Calculated properties

formula  space group  case  theory  remark  result
a-SiCN:H (39 at.% H, Si36N22C28H54)  -  reaction Si-C + H2O → Si-OH + H-C of one molecule with one Si-C bond, cleavage of one 1.91 Å bond chosen for a low-lying transition state, between an attacked Si bonded to 1 N and 3 C and a leaving C bonded to 4 Si at 99°, 102° and 108° to the cleaved bond  rev-vdW-DF2 on r2SCAN+rVV10 geometries  not checked against measurements; the glass is a bond-switching model  initial-state energy (molecule next to the bond) referenced to the free gas and the bare glass -0.17 eV
adsorbate-free W(110) against non-crystalline Si3N4 with 4.3 NH2 and 4.3 NH per square nanometre  -  initial uptake of tetrakis(dimethylamido)hafnium after the inhibitor trimethylamine (100 Pa; a full layer wherever it stays), P_prec = 10 Pa  transition-state theory on r2SCAN+rVV10 (no better than guessing on published processes)  this method missed its lab check on sticking probabilities; first steps on ideal surfaces, not a film's selectivity; one patch of a glass that a learned potential made; the slab has a lower form; this approach missed its lab check on selectivity; uptake on W(110) may be too high  log10 uptake rate on W(110) minus log10 uptake rate on Si3N4 at 150 °C -11.5; log10 uptake rate on W(110) minus log10 uptake rate on Si3N4 at 250 °C -9.7; log10 uptake rate on W(110) minus log10 uptake rate on Si3N4 at 350 °C -8.3
Si–H bond-breaking reaction of SiGe with HF in aqueous media (cluster model: Si(GeH3)3–H)  -  explicit solvation by 3 further H2O, 1 mol dm⁻³ etchant, by an associative mechanism  ωB97M-V/SMD//B3LYP-D4  this method missed its lab check; in ωB97M-V/SMD it lies below a neighboring minimum, so is no barrier from that side  ΔG_TS1 vs. isolated reactants (Si–F bond making plus 2 H transfers, T = 25 °C) 79.6 kJ mol⁻¹
ZrO2  Pca21  Sr on Zr's site  DD-RSH-CAM  this charge state isn't settled  distance between Sr and its nearest neighbor O in the +2 charge state 2.26 Å; Δr(Sr) from the lattice site, q = +2 0.24 Å; distance between Sr and its nearest neighbor O in the +1 charge state 2.26 Å; Δr(Sr) from the lattice site, q = +1 0.08 Å; distance between Sr and its nearest neighbor O in the 0 charge state 2.26 Å; Δr(Sr) from the lattice site, q = 0 0.08 Å
isolated system of one neutral hydrogen atom and one neutral zinc atom  -  lowest state found, E(AB) − E(A) − E(B)  scalar-relativistic ωB97M-V  not checked against measurements  potential energy of interaction with the atoms 1.2 Å apart 0.425 eV; potential energy of interaction with the atoms 1.3 Å apart -0.351 eV; potential energy of interaction with the atoms 1.4 Å apart -0.773 eV
reaction Ni(acac)2(g) + 2/3 Si3H8(g) → NiSi2(s) + 3 C2H2(g) + 4 CO(g) + 20/3 H2(g)  -  acac: acetylacetonate  ωB97M-V with measured sublimation enthalpies and rev-vdW-DF2's formation energy of the solid  this method missed its lab check  enthalpy change of the reaction at 298 K 8.94 eV
ZnO  P63mc  B4 structure, fully relaxed (pure) shear in the (0001)[2-1-10] system  RPBE  -  true stress in shear at 21% strain 6.51 GPa; true stress in shear at 24.5% strain 7.04 GPa; true stress in shear at 28% strain 7.25 GPa; true stress in shear at 31.5% strain 7.13 GPa; true stress in shear at 35% strain 6.51 GPa
InGaZnO4  P2/m  Zn on Ga's site next to Zn on Ga's site, with its cations ordered, in its lowest form at each charge  HSE06  the supercell may bias an open shell's anisotropy; not checked against measurements  sensitivity of the defect formation energy to biaxial tensile strain in the (001) plane, charge state +1, electron chemical potential at the VBM -54 meV/%; ∂E_form/∂ε for [100] uniaxial loading with free lateral relaxation, tensile strain positive, charge +1, Fermi energy at the VBM -6 meV/%
amorphous In-Ga oxide (In:Ga = 3:1)  -  O atom (bonded to 3 Ga; 3.10 Å from the defect) at an O vacancy (charge +2; the missing O was bonded to 1 In and 2 Ga; nearest metals Ga at 2.1 Å, In at 2.3 Å, Ga at 2.8 Å, In at 3.4 Å and Ga at 3.4 Å)  LAK on r2SCAN geometries  such values missed their lab check; a learned potential made the glass; includes a lasting rearrangement of the glass  electric quadrupole coupling constant C_Q of the O-17 nucleus 2.84 MHz
wurtzite Al0.67Sc0.33N carrying Be on the cation sublattice at 2.08% site occupancy and O on the anion sublattice at 2.08% site occupancy  -  no applied stress, one SQS realization with cell contents Al31Sc16BeN47O  r2SCAN+rVV10  -  Bader charge of Al (average) 2.49 e; Bader charge of Sc (average) 1.89 e; Bader charge of Be (average) 1.73 e; Bader charge of N (average) -2.29 e; Bader charge of O (average) -1.40 e
Sc(C2H4)Cl2* → ScCl2* + C2H4* on Al/Sc-terminated Al3Sc(111)  -  -  optB88-vdW//rev-vdW-DF2  this method puts whole depositions too far uphill  surface reaction energy ΔE, each adsorbate in its own cell -0.06 eV
the gas-phase reaction Y(dmap)3 + H2O → Y(OH)(dmap)2 + Hdmap  -  dmap: 1-dimethylamino-2-propoxo  ωB97M(2)//PBE0-D3(BJ)  not checked against measurements; the saddle lies below the separated products; the reactants first form a complex; the barrier from the reactants' complex may be much higher  enthalpy of activation, ΔH‡, at T = 298 K for a single step, with separated reactants as the zero of enthalpy -55.4 kJ mol⁻¹
Si_Ru substitutional defect at the Σ7 (321)[-111] symmetric tilt GB in RuAl (CsCl type)  -  replacing ruthenium 1.2 Å from the grain-boundary plane, one solute atom for every 1.00 nm²  r²SCAN  not checked against measurements  energy change on moving the solute from a substitutional site in bulk RuAl to the segregation site -0.90 eV
polar Pca2₁ phase of ZrO2 with 6.25 cat.% Sr and compensating vacancies on 3.12% of O sites  -  one Zr30Sr2O62 quasi-random supercell as a single-domain (111) film, equibiaxial strain of -2%, Voigt axes set with 1 on the long axis and 3 on the polarization vector counted from the fluorite structure  LDA  not checked against measurements; the polar phase is strongly distorted; functionals disagree widely  piezoelectric tensor element e33 -0.71 C m⁻²
Ta2N  P-3m1  randomly distributed Cl_N substitutional defects, concentration 9% on the nitrogen sublattice, 3.0 per 100 sites overall  PBEsol  many defects may have changed form on relaxing  rms displacement u_rms of atoms from their lattice sites 0.14 Å; largest principal strain against the perfect crystal at equal volume (in any cell, uncertain by up to 2 points) 1.3 %
YNiAl4  Cmcm  relaxed using the r2SCAN functional, a the shortest axis and b the longest  LAK  -  ballistic-limit conductance per cross-sectional area, current crossing the (001) plane 0.498 ×10¹⁵ S/m²; ballistic-limit conductance per cross-sectional area, current crossing the (100) plane 0.539 ×10¹⁵ S/m²; ballistic-limit conductance per cross-sectional area, current crossing the (010) plane 0.303 ×10¹⁵ S/m²; ballistic-limit conductance per cross-sectional area, current crossing the (110) plane 0.526 ×10¹⁵ S/m²; ballistic-limit conductance per cross-sectional area, current crossing the (101) plane 0.533 ×10¹⁵ S/m²; ballistic-limit conductance per cross-sectional area, current crossing the (011) plane 0.467 ×10¹⁵ S/m²
Ba-substituted perovskite SrTiO3 (1 Ba on Sr sites per 4 formula units)  -  (001) film biaxially strained by 0%, Pm structure  r2SCAN+rVV10  not checked against measurements; for one orientation of the dopants  effective coordination number (ECoN) of Sr 11.9; maximum atomic displacement of Sr relative to its ideal position 0.08 Å; average distance from Ti to its bonded neighbors 1.952 Å; minimum bond length around Ti 1.891 Å; effective coordination number (ECoN) of Ti 5.8; maximum atomic displacement of Ti relative to its ideal position 0.11 Å
gaseous Mo(EtCp)(CO)  -  name: carbonyl(ethylcyclopentadienyl)molybdenum  ωB97M-V without VV10//ωB97X-D3(BJ)  not checked against measurements  orientationally averaged static electronic polarizability 19.9 Å3
CoCp(CO)2 adsorbed on bare Ru(0001)  -  0.99 intact molecules per nm²  rev-vdW-DF2  at best metastable, as a reacted form is lower in r2SCAN+rVV10  shortest Co_ads–Ru_surf bond distance 2.62 Å
Ir  Fm-3m  substitutional Mn on the Ir site at the (111) intrinsic stacking fault  r²SCAN  this method missed its lab check  Δγ per 1% of sites (dilute random solution estimate) -17.4 mJ/m²
wurtzite GaN  P63mc  interstitial N, charge +1, spin 1, about Cs symmetry, nucleus: N with 4 Ga at 1.91 to 1.96 Å, 2.87 Å from the atom with the most spin, mean of 4 alike  HSE06  -  smallest-magnitude principal value of the ¹⁴N hyperfine tensor 2.52 MHz; principal component of A(¹⁴N) with the second-largest magnitude 2.55 MHz; largest-magnitude principal value of the ¹⁴N hyperfine tensor 5.20 MHz; core-polarization correction to the ¹⁴N Fermi-contact hyperfine coupling -0.74 MHz
Hf5NiSb3  P63/mcm  geometry optimized at the r²SCAN level  PBEsol + Boltzmann transport with a constant relaxation time  the same calculation in r2SCAN missed its lab check on Hall coefficients for a constant mean free path; the mean Hall coefficient's sign depends on the scattering that is assumed; so anisotropic that a polycrystal's value can lie far from the mean  ordinary low-field Hall coefficient RH for B ∥ a at 295 K (negative for electrons) 1.54 ×10⁻¹⁰ m³/C; low-field ordinary RH (295 K, H ∥ c) -12.0 ×10⁻¹⁰ m³/C; 295 K ordinary Hall coeff. (low field, avg. over directions, − for electrons, + for holes) -2.96 ×10⁻¹⁰ m³/C
IrSi  Pnma  hydrogen trapped by the iridium vacancy  r2SCAN+rVV10 on rescaled r2SCAN geometries  not checked against measurements  log10 of the vacancy concentration per host atom required to trap 50% of the H at 100 °C -8.9; log10 of the vacancy concentration per host atom required to trap 50% of the H at 400 °C -4.9; log10 of the vacancy concentration per host atom required to trap 50% of the H at 800 °C -2.9
TaSi2  P6222  Cu diffusion via vacancies, Ta-site substitutional–vacancy pair, vacancy also on the Ta site  r²SCAN  not checked against measurements; an upper bound; activation energies built on it missed their lab check  activation energy for migration in three dimensions 5.43 eV; highest transition-state energy among the impurity hops, referenced to the ground-state impurity–vacancy complex 1.84 eV